DFT results

When a Zr atom (bonded to 4 N, and to Si of the surface) of intact adsorbed Zr(NMe2)4 on TiSi$_{2}$(001) (Strukturbericht C54, clean surface) (at a coverage of 0.64/nm²) is calculated with r2SCAN+rVV10 (remark: the thin slab distorts; the surface is metastable, as it has a lower form; a bond of the surface opens), the distance from Zr to its nearest bonded N neighbour is 2.11 Å, the longest Zr-N bond distance is 2.28 Å, the distance from adsorbate Zr to the bonded surface Si atom is 2.69 Å and the height relative to the topmost heavy atom of the surface before adsorption is 2.4 Å.